Simulation summary

We ran PBEsol on Ni_6 cluster on monolayer MoTe2 (best structure from the search, no reaction with the substrate) (remark: the same calculation in r2SCAN+rVV10 missed its lab check; an atom lies within the surface; includes the cost of raising sunken adatoms to the surface; rests on an intact structure that is metastable against reacting with the surface) and found that its per-atom dissociation energy of the supported cluster into isolated adatoms is -0.56 eV and its detachment energy of one atom to an isolated adatom is -0.12 eV.
When a 3-atom Fe cluster on hydroxylated monoclinic HfO2(-111), with 2.3 terminal OH and 2.3 bridging OH per nm² (lowest form found, unreacted with the surface) is calculated with PBEsol (remark: the same calculation in r2SCAN+rVV10 missed its lab check; rests on an intact structure that is metastable against reacting with the surface), the per-atom dissociation energy of the supported cluster into isolated adatoms is 1.15 eV, the energy per atom above the bulk-metal reference is 2.37 eV and the average energy per atom needed to remove all atoms of the cluster from the surface to vacuum as free atoms is 3.29 eV.
We ran RPBE on titanium cluster (n = 3) on a bare TaN(100) substrate in the distorted cubic phase (best structure from the search, no reaction with the substrate) (remark: the same calculation in r2SCAN+rVV10 missed its lab check; the intact adatom is only metastable; rests on an intact structure that is metastable against reacting with the surface; a soft, vacancy-free slab, unlike the real crystal) and found that its per-atom dissociation energy of the supported cluster into isolated adatoms is 0.32 eV and its detachment energy of one atom to an isolated adatom is 0.63 eV.
We ran HSE06+D3(BJ)//r2SCAN+rVV10 on a 2-atom Zn cluster on monolayer MoS2 (lowest form found, unreacted with the surface) (remark: the same calculation in r2SCAN+rVV10 missed its lab check) and found that its per-atom dissociation energy of the supported cluster into isolated adatoms is -0.05 eV, its detachment energy of one atom to an isolated adatom is -0.11 eV and its average energy per atom needed to remove all atoms of the cluster from the surface to vacuum as free atoms is 0.36 eV.
We ran PBEsol on Au_4 on F-terminated TiN(111), F filling every site of the next N layer (best structure from the search, no reaction with the substrate) (remark: the same calculation in r2SCAN+rVV10 missed its lab check; the intact adatom is only metastable; a larger cell may hold a lower, longer shape; rests on an intact structure that is metastable against reacting with the surface; an idealized termination) and found that its per-atom dissociation energy of the supported cluster into isolated adatoms is 1.50 eV and its detachment energy of one atom to an isolated adatom is 2.39 eV.
When Co_4 cluster on the clean IrO2(110) surface (best structure from the search, no reaction with the substrate) is calculated with r2SCAN+rVV10 (remark: this method missed its lab check; may include a change of the surface itself; the thin slab distorts), the per-atom dissociation energy of the supported cluster into isolated adatoms is 0.47 eV.
We ran PBEsol on a 5-atom Sb cluster on bare MgO(100) (lowest form found, unreacted with the surface) (remark: the same calculation in r2SCAN+rVV10 missed its lab check) and found that its per-atom dissociation energy of the supported cluster into isolated adatoms is 1.79 eV, its detachment energy of one atom to an isolated adatom is 1.12 eV, its average energy per atom needed to remove all atoms of the cluster from the surface to vacuum as free atoms is 2.56 eV and its dissociation energy into adsorbed 3-atom and 2-atom clusters is 1.65 eV.
When an adsorbed Bi5 cluster on the basal plane of monolayer 1T-SnS2 (best structure from the search, no reaction with the substrate) is calculated with rev-vdW-DF2 (remark: the same calculation in r2SCAN+rVV10 missed its lab check; the intact adatom is only metastable), the per-atom dissociation energy of the supported cluster into isolated adatoms is 1.06 eV and the detachment energy of one atom to an isolated adatom is 1.28 eV.
When an adsorbed Mg5 cluster on the basal plane of monolayer 1T-PtSe2 (best structure from the search, no reaction with the substrate) is calculated with PBEsol (remark: the same calculation in r2SCAN+rVV10 missed its lab check; rests on an intact structure that is metastable against reacting with the surface; the flat form isn't level), the per-atom dissociation energy of the supported cluster into isolated adatoms is 0.18 eV, the detachment energy of one atom to an isolated adatom is 0.36 eV, the energy per atom above the bulk-metal reference is 0.57 eV, the average energy per atom needed to remove all atoms of the cluster from the surface to vacuum as free atoms is 1.14 eV and the dissociation energy into adsorbed 3-atom and 2-atom clusters is 0.63 eV.
When Ti_2 on clean C54 TiSi2(001) (energetically lowest form found, including reactive binding to the surface) is calculated with RPBE (remark: the same calculation in r2SCAN+rVV10 missed its lab check; may include a change of the surface itself; it reacts with the surface, and a lower structure may well be missing; the thin slab distorts; the surface is metastable, as it has a lower form), the per-atom dissociation energy of the supported cluster into isolated adatoms is -1.19 eV, the energy per atom above the bulk-metal reference is -0.59 eV and the average energy per atom needed to remove all atoms of the cluster from the surface to vacuum as free atoms is 5.40 eV.
When a 3-atom In nanocluster on the CH3-capped Si(111) surface, one CH3 per top Si atom (best structure from the search, no reaction with the substrate) is calculated with rev-vdW-DF2 (remark: the same calculation in r2SCAN+rVV10 missed its lab check), the per-atom dissociation energy of the supported cluster into isolated adatoms is 0.85 eV, the detachment energy of one atom to an isolated adatom is 1.33 eV and the average energy per atom needed to remove all atoms of the cluster from the surface to vacuum as free atoms is 1.10 eV.
When a supported Sb_2 cluster on Ru(0001) with a quarter-monolayer (2×2) adlayer of hcp-site O (best structure from the search, no reaction with the substrate) is calculated with PBEsol (remark: the same calculation in r2SCAN+rVV10 missed its lab check; rests on an intact structure that is metastable against reacting with the surface), the per-atom dissociation energy of the supported cluster into isolated adatoms is -0.10 eV, the detachment energy of one atom to an isolated adatom is -0.20 eV and the average energy per atom needed to remove all atoms of the cluster from the surface to vacuum as free atoms is 4.29 eV.